Computed values

crystal & symmetry & case & method & remark & result \\
\hline
α-cristobalite SiO₂(101) surface with 2.4 trimethylsiloxy and 2.4 OH groups per nm² & - & band of the antisymmetric Si-O stretch of O bonded to two Si (one mode per cell) at the reacting site after the step O-H* + SiMe3(NMe2) → O-SiMe3* + HNMe2, slab model with a cell area of 1.6 nm² & rev-vdW-DF2 & such values missed their lab check in r2SCAN+rVV10; one of several forms of this termination; the product may have lower forms & harmonic normal-mode frequency 1035 1/cm \\
θ-aluminum oxide & - & complex of Al-site Ga and an interstitial H atom (Ga_Al–Hᵢ), charge +1, C1 symmetry, local vibrational mode: the 2nd highest of 3, a bend or wag of H across its bonds to O and O & PBEsol at r2SCAN's lattice & - & harmonic vibrational frequency (100-site supercell, single k-point) 1426 1/cm \\
bare silicon (001) surface with a 2×1 reconstruction & - & band of the wag of BH2 bonded to Si and Sn (one mode per cell) at the reacting site after the step BH3(g) → BH2* + H* (at the two atoms of one dimer (bare Si and bare Sn)), slab model with a cell area of 2.4 nm² & PBEsol & the product may have lower forms & harmonic normal-mode frequency 708 1/cm \\
OH-terminated amorphous InGaZnO₄ (6.9 OH nm⁻²) & - & band of the symmetric Si-Cl stretch of Cl bonded to Si (mixed with the skeletal bend at Si bonded to Cl, two O and Si; one mode per cell) at the reacting site after the step O-H* + O-Si(SiCl3)Cl2* → (O)2Si(SiCl3)Cl* + HCl (earlier: Si2Cl6 binds at O-H and loses Cl as HCl; SiCl3 = trichlorosilyl), slab model with a cell area of 1.2 nm² & rev-vdW-DF2 & such values missed their lab check in r2SCAN+rVV10; one small patch, and a learned potential made the glass; the product may have lower forms; less sure, as it couples to atoms that were held & harmonic normal-mode frequency 410 1/cm \\
hydroxylated monoclinic HfO2(-111), with 2.3 terminal OH and 2.3 bridging OH per nm² & - & band of the bend of OH bonded to two Hf (the 3rd highest in wavenumber of 3 such; one mode per cell) at the reacting site after the step O-H* + Si2Cl6 → O-Si(SiCl3)Cl2* + HCl (SiCl3 = trichlorosilyl), 1.3 nm² cell & r2SCAN+rVV10 & such values missed their lab check in r2SCAN+rVV10; the product may have lower forms; less sure, as it couples to atoms that were held & harmonic normal-mode frequency 812 1/cm; harmonic frequency of the deuterated isotopologue (D replacing H) 593 1/cm \\
Mo(110) with no preadsorbed species & - & band of the Al-C stretch of CH3 bonded to Al (mixed with the rock of CH3 bonded to Al; one mode per cell) at the reacting site after the step AlMe2(OiPr) → AlMe(OiPr)* + Me*, slab model with a cell area of 1.1 nm² & rev-vdW-DF2 & such values missed their lab check in r2SCAN+rVV10; the product may have lower forms & harmonic normal-mode frequency 622 1/cm \\
beta-silicon nitride & - & complex of Si-site P and an interstitial O atom (P_Si–Oᵢ), charge 0, Cs symmetry, local vibrational mode: the 3rd highest of 3, mostly of atoms other than the defect's P and O, in a phonon gap & r²SCAN & its lab check passed, but had no case like this & mode frequency (harmonic) 793 1/cm \\
4H-SiC & P63mc & Si on C's site next to Si on C's site, 4H polytype, charge +1, Cs symmetry, local vibrational mode: the highest of 3, in a phonon gap & r²SCAN & its lab check passed, but had no case like this & mode frequency (harmonic) 678 1/cm; harmonic vibrational frequency with silicon-30 substituted for the defect's silicon-28 atom 674 1/cm \\
gallium(III) phosphide & - & P-site O (OP), charge -1, Cs symmetry, local vibrational mode: the only one & RPBE at r2SCAN's lattice & - & harmonic vibrational frequency (64-site supercell, single k-point) 520 1/cm \\
gallium(III) arsenide & - & complex of As-site Se and an interstitial H atom (Se_As–Hᵢ), charge 0, C3v symmetry, local vibrational mode: the highest of 2, mainly a stretch of Ga-H & r²SCAN & - & mode frequency (harmonic) 1718 1/cm; harmonic vibrational frequency (64-site supercell, single k-point) 1720 1/cm; ω_harm (defect H → D) 1222 1/cm \\
Rh(111) with no preadsorbed species & - & band of the up-and-down vibration of H bonded to three Rh (one mode per cell) at the reacting site before the step Me* + H* → CH4 (earlier: CH4 dissociates at a bond to H), slab model with a cell area of 1.0 nm² & r2SCAN+rVV10 & such values missed their lab check in r2SCAN+rVV10 & harmonic normal-mode frequency 1130 1/cm; harmonic frequency of the deuterated isotopologue (D replacing H) 801 1/cm \\
cubic scandia & - & complex of O-site N and a vacancy on the Sc sublattice (NO–VSc), charge +1, C1 symmetry, local vibrational mode: the 2nd highest of 2, an asymmetric O-N-O stretch & r²SCAN & its lab check passed, but had no case like this & mode frequency (harmonic) 861 1/cm; localised-mode wavenumber in the harmonic approximation for ¹⁵N rather than ¹⁴N on the defect's N site 846 1/cm \\
Ru(0001) with no preadsorbed species & - & band of the wag of H bonded to Ru and Si (mixed with the symmetric Ru-Si stretch of SiH bonded to three Ru; the lower in wavenumber of 2 such; one mode per cell) at the reacting site before the step Cl* + SiH3* → SiH3Cl (earlier: SiH3Cl dissociates at its bond to Cl), slab model with a cell area of 1.0 nm² & rev-vdW-DF2 & such values missed their lab check in r2SCAN+rVV10 & harmonic normal-mode frequency 356 1/cm \\
hydroxylated m-ZrO₂(001) with 7.5 bridging OH/nm² & - & gain peak (mostly the O-H stretch of weakly hydrogen-bonded OH bonded to two Zr) in the infrared difference spectrum (after less before, reacting groups only, field normal to the surface, 20 cm-1 line width) of the step O-H* + HfCl4 → O-HfCl3* + HCl, slab model with a cell area of 1.1 nm² & r2SCAN+rVV10 & such values missed their lab check in r2SCAN+rVV10; the product may have lower forms & harmonic normal-mode frequency 3732 1/cm \\